First-principles data

Within PBEsol ΔSCF on r²SCAN+rVV10 geometries, a surface In atom (bonded to 5 O, and to O of the adsorbate; 1.4 Å below the adsorbate-free surface's top heavy atom; one of 2 alike) beside the adsorbed product of the step OH* + EtOH → OEt* + H2O on hydroxylated (111) surface of bixbyite-type In2O3 with a bridging OH coverage of 3.4 nm⁻² (coverage 0.56 per nm²) (remark: the product may have lower forms) is found to have a XPS chemical shift of In 3d5/2 from the substrate component of 0.16 eV.